{"compound": "CaRh6P4", "space_group": "No. 187", "method": "PBEsol", "Allen–Dynes logarithmic average frequency [meV]": 16.5, "intrinsic London penetration depth [nm]": 85, "ξ_clean [nm]": 117, "relative spread of the superconducting gap Δk across the Fermi surface [%]": 39, "twice the first moment of the Eliashberg function α²F(ω) [meV²]": 292}
{"compound": "NaCa2", "space_group": "I4/mmm", "method": "PBEsol", "Allen–Dynes logarithmic average frequency [meV]": 10.7, "twice the first moment of the Eliashberg function α²F(ω) [meV²]": 18}
{"compound": "Y4MgAg3", "space_group": "Im-3m", "method": "PBEsol", "Allen–Dynes logarithmic average frequency [meV]": 9.7, "intrinsic London penetration depth [nm]": 80, "ξ_clean [nm]": 1179, "twice the first moment of the Eliashberg function α²F(ω) [meV²]": 69}
{"compound": "Th3ScPb3Bi", "space_group": "No. 160", "method": "PBEsol", "Allen–Dynes logarithmic average frequency [meV]": 9.8, "twice the first moment of the Eliashberg function α²F(ω) [meV²]": 21}
{"compound": "TiTc2Si", "space_group": "Fm-3m", "method": "r2SCAN", "Allen–Dynes logarithmic average frequency [meV]": 19.9, "intrinsic London penetration depth calculated with r²SCAN [nm]": 46, "ξ_clean (r²SCAN) [nm]": 61, "relative width of the superconducting gap distribution on the Fermi surface (r2SCAN functional) [%]": 31, "electron–phonon coupling constant times mean square phonon energy in r2SCAN [meV²]": 347}
{"compound": "BaPtAg3", "space_group": "No. 107", "method": "PBEsol", "Allen–Dynes logarithmic average frequency [meV]": 8.4, "twice the first moment of the Eliashberg function α²F(ω) [meV²]": 26}
{"compound": "PdGaSb", "space_group": "No. 216", "method": "PBEsol", "Allen–Dynes logarithmic average frequency [meV]": 8.1, "intrinsic London penetration depth [nm]": 40, "ξ_clean [nm]": 782, "relative spread of the superconducting gap Δk across the Fermi surface [%]": 28, "twice the first moment of the Eliashberg function α²F(ω) [meV²]": 71}
{"compound": "YTe3", "space_group": "Cmcm", "method": "PBEsol", "Allen–Dynes logarithmic average frequency [meV]": 11.9, "intrinsic London penetration depth [nm]": 39, "ξ_clean [nm]": 12623, "twice the first moment of the Eliashberg function α²F(ω) [meV²]": 62}
{"compound": "CaPdH", "space_group": "P4/mmm", "method": "PBEsol", "Allen–Dynes logarithmic average frequency [meV]": 26.9, "twice the first moment of the Eliashberg function α²F(ω) [meV²]": 1675}
{"compound": "MgPtAl2", "space_group": "No. 63", "method": "PBEsol", "Allen–Dynes logarithmic average frequency [meV]": 18.2, "twice the first moment of the Eliashberg function α²F(ω) [meV²]": 209}
{"compound": "HfZnAl", "space_group": "No. 74", "method": "PBEsol", "Allen–Dynes logarithmic average frequency [meV]": 16.1, "twice the first moment of the Eliashberg function α²F(ω) [meV²]": 119}
{"compound": "SrGa2", "space_group": "P6/mmm", "method": "PBEsol", "Allen–Dynes logarithmic average frequency [meV]": 12.0, "intrinsic London penetration depth [nm]": 60, "ξ_clean [nm]": 2984, "twice the first moment of the Eliashberg function α²F(ω) [meV²]": 87}
{"compound": "LuGe3", "space_group": "Cmcm", "method": "PBEsol", "Allen–Dynes logarithmic average frequency [meV]": 14.1, "intrinsic London penetration depth [nm]": 44, "ξ_clean [nm]": 654, "relative spread of the superconducting gap Δk across the Fermi surface [%]": 63, "twice the first moment of the Eliashberg function α²F(ω) [meV²]": 133}
{"compound": "Li3Cu2Al", "space_group": "No. 164", "method": "PBEsol", "Allen–Dynes logarithmic average frequency [meV]": 16.2, "intrinsic London penetration depth [nm]": 33, "ξ_clean [nm]": 1073, "twice the first moment of the Eliashberg function α²F(ω) [meV²]": 284}
{"compound": "Ra5Ba", "space_group": "No. 65", "method": "PBEsol", "Allen–Dynes logarithmic average frequency [meV]": 3.8, "twice the first moment of the Eliashberg function α²F(ω) [meV²]": 6}
{"compound": "LiAgAl2", "space_group": "No. 123", "method": "PBEsol", "Allen–Dynes logarithmic average frequency [meV]": 19.1, "intrinsic London penetration depth [nm]": 29, "ξ_clean [nm]": 6300, "twice the first moment of the Eliashberg function α²F(ω) [meV²]": 247}
{"compound": "YGe2", "space_group": "No. 63", "method": "PBEsol", "Allen–Dynes logarithmic average frequency [meV]": 13.3, "intrinsic London penetration depth [nm]": 46, "ξ_clean [nm]": 270, "relative spread of the superconducting gap Δk across the Fermi surface [%]": 72, "twice the first moment of the Eliashberg function α²F(ω) [meV²]": 140}
{"compound": "AlB2-type BaGa2", "space_group": "P6/mmm", "method": "PBEsol", "Allen–Dynes logarithmic average frequency [meV]": 9.1, "intrinsic London penetration depth [nm]": 92, "ξ_clean [nm]": 118, "relative spread of the superconducting gap Δk across the Fermi surface [%]": 43, "twice the first moment of the Eliashberg function α²F(ω) [meV²]": 97}
{"compound": "ZrSiS", "space_group": "No. 166", "method": "PBEsol", "Allen–Dynes logarithmic average frequency [meV]": 19.7, "intrinsic London penetration depth [nm]": 71, "ξ_clean [nm]": 1303, "twice the first moment of the Eliashberg function α²F(ω) [meV²]": 291}
{"compound": "YSc2S3", "space_group": "No. 194", "method": "PBEsol", "Allen–Dynes logarithmic average frequency [meV]": 20.8, "intrinsic London penetration depth [nm]": 61, "ξ_clean [nm]": 275, "relative spread of the superconducting gap Δk across the Fermi surface [%]": 42, "twice the first moment of the Eliashberg function α²F(ω) [meV²]": 294}
{"compound": "Li5Bi6", "space_group": "No. 71", "method": "PBEsol", "Allen–Dynes logarithmic average frequency [meV]": 6.5, "intrinsic London penetration depth [nm]": 32, "ξ_clean [nm]": 446, "relative spread of the superconducting gap Δk across the Fermi surface [%]": 37, "twice the first moment of the Eliashberg function α²F(ω) [meV²]": 90}
{"compound": "ScCuSi", "space_group": "No. 186", "method": "PBEsol", "Allen–Dynes logarithmic average frequency [meV]": 25.3, "twice the first moment of the Eliashberg function α²F(ω) [meV²]": 64}
{"compound": "YZr2As3", "space_group": "No. 164", "method": "PBEsol", "Allen–Dynes logarithmic average frequency [meV]": 16.0, "intrinsic London penetration depth [nm]": 59, "ξ_clean [nm]": 1346, "twice the first moment of the Eliashberg function α²F(ω) [meV²]": 141}
{"compound": "LiAl3", "space_group": "No. 139", "method": "r2SCAN", "Allen–Dynes logarithmic average frequency [meV]": 24.5, "intrinsic London penetration depth calculated with r²SCAN [nm]": 30, "ξ_clean (r²SCAN) [nm]": 557, "relative width of the superconducting gap distribution on the Fermi surface (r2SCAN functional) [%]": 39, "electron–phonon coupling constant times mean square phonon energy in r2SCAN [meV²]": 401}